Computed values

We ran r²SCAN + SOC on SrGe$_2$P$_2$ (space group P4$_2$mc) and found that its valence-band spin splitting is 0.00 meV and its SOC-induced conduction-band spin splitting is 5 meV.
When YSc$_2$AgO (space group P4/mmm) is calculated with r²SCAN, the unscreened Drude plasma frequency ħω_p is 2.47 eV, the lowest of the three principal unscreened plasma energies is 2.20 eV, the energy of the lowest plasmon mode is 7.50 eV, the α$_s$ (opaque sample) is 50 %, the VLT (10 nm film) is 28 % and the spectral extent of optical hyperbolicity is 0.00 eV.
We ran r²SCAN + SOC on La$_3$BeCrS$_7$ (space group P6$_3$) and found that its MAE per unit volume is -0.040 MJ/m³ and its magnetocrystalline anisotropy (MCA) is -0.067 meV per magnetic atom.
We ran r²SCAN on ScZr$_2$Ti$_2$ (space group P4/mbm) and found that its (ρλ)_max (worst transport axis) is 22.5 ×10⁻¹⁶ Ω m².
When Y$_3$Mg$_3$PdCuAl (space group P$\bar{6}$) is calculated with r²SCAN, the CIELAB lightness L* is 84, the CIELAB red-green coordinate a* is -3, the CIE b* is 6 and the colour coordinate C* (CIELAB) is 7.
When HfCo$_4$Al$_8$ (space group I4/mmm) is calculated with r²SCAN, the minimum cobalt–aluminum bond distance d$_{min}$ is 2.45 Å and the minimum hafnium–aluminum bond distance d$_{min}$ is 2.81 Å.
When Y2NiCoO6 (space group P21/c) is calculated with r²SCAN+U, the effective mass of electrons along the crystallographic b axis is 1.7 m_0, the electron mass 4° off the ab-plane normal is 1.8 m_0 and the electron effective mass along a direction 4° from [100] is 3.1 m_0.
When Ba2UNpS6 (space group P21/c) is calculated with r²SCAN+rVV10, the cell volume per atom is 27.9 Å³/atom.
We ran r²SCAN+rVV10 on AgScSnTe$_3$ (space group Cmcm) and found that its number of 5p electrons per tin atom in filled states is 1.8, its number of 5s electrons per tellurium atom in filled states is 1.8, its DOS-weighted average of E − E$_{VBM}$ over occupied Te 5s states is -11.30 eV, its number of 5p electrons per tellurium atom in filled states is 4.6 and its DOS-weighted average of E − E$_{VBM}$ over occupied Te 5p states is -2.70 eV.
When Ba$_2$Sr$_5$Ca$_5$ (space group C2/m) is calculated with r²SCAN, the number of 5p electrons per barium atom in filled states is 6.0 and the DOS-weighted average of E − E$_F$ over occupied Ba 5p states is -14.60 eV.
When Y$_2$CrN$_3$ (space group Immm) is calculated with r²SCAN, the number of 4d electrons per yttrium atom in filled states is 1.5, the DOS-weighted average of E − E$_F$ over occupied Y 4d states is -2.76 eV, the number of 3d electrons per chromium atom in filled states is 4.4, the DOS-weighted average of E − E$_F$ over occupied Cr 3d states is -2.74 eV, the number of 2p electrons per nitrogen atom in filled states is 4.1 and the DOS-weighted average of E − E$_F$ over occupied N 2p states is -2.90 eV.
We ran r²SCAN on Ti$_2$Ni$_2$Ir$_2$ZnAl (space group P$\bar{4}$m2) and found that its density of states at the Fermi energy including spin-orbit interaction is 0.49 per eV per atom and its cohesive energy with SOC is 5.26 eV atom⁻¹.
We ran r²SCAN+rVV10 on CsRuH2Cl8 (space group C2/m) and found that its number of 5p electrons per cesium atom in filled states is 6.0, its DOS-weighted average of E − E$_{VBM}$ over occupied Cs 5p states is -6.26 eV, its number of 4d electrons per ruthenium atom in filled states is 6.0, its DOS-weighted average of E − E$_{VBM}$ over occupied Ru 4d states is -3.69 eV, its number of 1s electrons per hydrogen atom in filled states is 0.4 and its DOS-weighted average of E − E$_{VBM}$ over occupied H 1s states is -5.36 eV.
We ran r²SCAN+U on Ba$_2$Co$_2$ClF$_7$ (space group P2$_1$/m) and found that its calculated min. direct gap is 3.86 eV.
When NiIr$_3$Si$_2$ (space group Pmc2$_1$) is calculated with r²SCAN, the minimum iridium–silicon bond distance d$_{min}$ is 2.35 Å and the minimum nickel–silicon bond distance d$_{min}$ is 2.46 Å.
When HT-TiPtGe is calculated with r²SCAN, the mean Bader basin volume V$_{Bader}$ of Ti is 10.5 Å3, the mean Bader basin volume V$_{Bader}$ of Pt is 20.5 Å3 and the mean Bader basin volume V$_{Bader}$ of Ge is 15.7 Å3.
When NaFeV$_2$O$_7$ (space group C2) is calculated with r²SCAN+U, the hole effective mass m$_h$* at 24° to the [101] axis is 7.2 m_0, the [10$\bar{1}$] hole mass is 16 m_0 and the b-axis hole effective mass is 28 m_0.
When Hf5Nb (space group P-62m) is calculated with r²SCAN, the (ρλ)_max (worst transport axis) is 18.1 ×10⁻¹⁶ Ω m².
When Mg$_2$MnAsO$_6$ (space group P1) is calculated with r²SCAN+U shifted to the HSE06 gap, the refractive index in the long-wavelength limit is 1.99, the optical dielectric constant is 3.97, the real refractive index (589 nm) is 2.06, the static electronic birefringence is 0.168, the double refraction for 589 nm light is 0.209 and the Abbe no. is 18.
When C16H24Mn3N22O10 (space group P-1) is calculated with r²SCAN+rVV10, the cell volume per atom is 9.7 Å³/atom.
We ran r²SCAN on KTl$_2$LuF$_6$ (space group I4/m) and found that its first-order pressure coefficient of the electronic gap is -16.8 meV/GPa, its calculated bandgap volume deformation potential α$_V$ is 0.64 eV, its calculated logarithmic volume derivative of the minimum direct bandgap is 0.30 eV and its bulk modulus −V(∂P/∂V) is 38.2 GPa.
When Ta$_2$Rh$_3$ (space group Fdd2) is calculated with r²SCAN, the (ρλ)_max (worst transport axis) is 31.3 ×10⁻¹⁶ Ω m².
When indium selenoiodide (InSeI) (space group P3m1) is calculated with r²SCAN+rVV10, the average Bader charge of In is 1.21 e, the average Bader charge of Se is -0.75 e and the average Bader charge of I is -0.46 e.
We ran r²SCAN+rVV10 on BaBi$_5$ (space group Cmmm) and found that its number of 5p electrons per barium atom in filled states is 6.0, its DOS-weighted average of E − E$_F$ over occupied Ba 5p states is -13.78 eV, its number of 6s electrons per bismuth atom in filled states is 1.9, its DOS-weighted average of E − E$_F$ over occupied Bi 6s states is -10.72 eV, its number of 6p electrons per bismuth atom in filled states is 3.3 and its DOS-weighted average of E − E$_F$ over occupied Bi 6p states is -2.42 eV.
We ran r²SCAN+rVV10 on Ba$_3$AlS$_4$Br (space group Pnma) and found that its DOS-weighted average of E − E$_{VBM}$ over occupied Br 4p states is -2.81 eV.
We ran r²SCAN+rVV10 on Cs$_4$GaBr$_7$ (space group C2) and found that its DOS-weighted average of E − E$_{VBM}$ over occupied Br 4p states is -1.37 eV.
We ran r²SCAN on La$_3$NiIr$_2$Sn$_3$ (space group P$\bar{6}$2m) and found that its D(E$_F$) is 0.43 per eV per atom.
When Hf$_2$CrPt$_9$ (space group P4/mmm) is calculated with r²SCAN, the magnetization M is 0.27 Bohr magnetons per atom.
When Sc$_4$ON (space group Imma) is calculated with r²SCAN, the stiffness coefficient c$_{11}$ is 222 GPa, the stiffness coefficient c$_{12}$ is 33.0 GPa, the stiffness coefficient c$_{13}$ is 87.3 GPa, the stiffness coefficient c$_{22}$ is 205 GPa, the stiffness coefficient c$_{23}$ is 90.6 GPa and the stiffness coefficient c$_{33}$ is 156 GPa.
We ran r²SCAN on PtScF$_7$ (space group P2$_1$/c) and found that its hole effective mass m$_h$* at 19° to the [101] axis is 5.0 m_0, its b-axis hole effective mass is 9.1 m_0 and its hole effective mass m$_h$* at 2° to the [10$\bar{1}$] axis is 12 m_0.
When In$_2$BiP (space group I$\bar{4}$2d) is calculated with HSE, the calculated band-gap energy is 0.00 eV.
We ran r²SCAN+U on Li3FeRhO5 (space group P-1) and found that its electron effective mass is 19.00 m_0.